{"formula": "LaRuGe", "sg": "P4/nmm", "xc": "MACE-MPA-0 (machine-learned potential)", "bulk modulus [GPa]": 60}
{"formula": "CoNi3Se2S2", "sg": "P-42m", "case": "2:2 superlattice", "xc": "DFT-PBEsol", "bulk modulus [GPa]": 53}
{"formula": "HfScGa4", "sg": "Pmmm", "case": "1:1 superlattice", "xc": "SevenNet-0 (machine-learned potential)", "bulk modulus [GPa]": 103}
{"formula": "Ca4Pt4AlCd", "sg": "Pmmn", "case": "2 + 2 superlattice", "xc": "PET-OMAD-S (machine-learned potential)", "bulk modulus [GPa]": 81}
{"formula": "TaNb2In", "sg": "P2/c", "case": "2:2 superlattice", "xc": "SevenNet-l3i5 (machine-learned potential)", "bulk modulus [GPa]": 143}
{"formula": "Be4CoAl", "sg": "F-43m", "xc": "PET-OMat-S (machine-learned potential)", "bulk modulus [GPa]": 147}
{"formula": "Cu2InAlS2TeSe", "sg": "P1", "case": "1:1 superlattice", "xc": "PET-MAD-S 1.6 (machine-learned potential)", "bulk modulus [GPa]": 63}
{"formula": "BaPtGaSn2", "sg": "I4mm", "xc": "MACE-MPA-0 (machine-learned potential)", "bulk modulus [GPa]": 57}
{"formula": "LaYAs2Te2", "sg": "P21/m", "case": "2:2 superlattice", "xc": "PET-MAD-S 1.6 (machine-learned potential)", "bulk modulus [GPa]": 55}
{"formula": "Cr4AlGa", "sg": "P4/mmm", "case": "1:1 superlattice", "xc": "DFT-PBEsol", "remark": "doubtful", "bulk modulus [GPa]": 184}
{"formula": "1T-HfTe2", "xc": "rVV10", "bulk modulus [GPa]": 29}
{"formula": "TaCuNiPd", "sg": "Pmm2", "case": "2 + 2 superlattice", "xc": "PET-OMat-S (machine-learned potential)", "bulk modulus [GPa]": 195}
{"formula": "Ir4SiGe", "sg": "P21/c", "case": "2:2 superlattice", "xc": "PET-OMat-S (machine-learned potential)", "bulk modulus [GPa]": 255}
{"formula": "Pb2SeS", "sg": "P4/mmm", "case": "1:1 superlattice", "xc": "GAM", "bulk modulus [GPa]": 42}
{"formula": "MnZnMo2O8", "sg": "P2", "case": "1:1 superlattice", "xc": "SevenNet-0 (machine-learned potential)", "bulk modulus [GPa]": 116}
{"formula": "Pd3CuAgSb", "sg": "Pmmm", "case": "1 + 1 superlattice", "xc": "DFT-PBEsol", "bulk modulus [GPa]": 160}
{"formula": "CdZn2SeTe2", "sg": "C222", "xc": "Stillinger-Weber (force field)", "remark": "doubtful: it relaxed to a cell whose proportions differ from the given one's by over 8%", "bulk modulus [GPa]": 65}
{"formula": "NiSiGe", "sg": "P4/nmm", "case": "1 + 1 superlattice", "xc": "DFT (r2SCAN)", "bulk modulus [GPa]": 140}
{"formula": "Ta2Nb2FePt", "sg": "Cmme", "case": "1:1 superlattice", "xc": "DFT-PBEsol", "bulk modulus [GPa]": 231}
{"formula": "Zr2V3W", "sg": "R-3m", "xc": "DFT-PBEsol", "bulk modulus [GPa]": 171}
{"formula": "Ru3AsP", "sg": "P3m1", "case": "1:1 superlattice", "xc": "PET-OMAD-S (machine-learned potential)", "bulk modulus [GPa]": 211}
{"formula": "HfTiCo2B6", "sg": "Amm2", "case": "1 + 1 superlattice", "xc": "PET-OMat-S (machine-learned potential)", "bulk modulus [GPa]": 257}
{"formula": "Hf3Zr3Pt4Ni2", "sg": "Pm", "case": "1:1 superlattice", "xc": "SevenNet-l3i5 (machine-learned potential)", "bulk modulus [GPa]": 149}
{"formula": "wurtzite InAs", "xc": "MACE-MPA-0+D3(BJ) (machine-learned potential)", "bulk modulus [GPa]": 58, "experiment": "InAs (F-43m): bulk modulus = 59.1 GPa (300 K)"}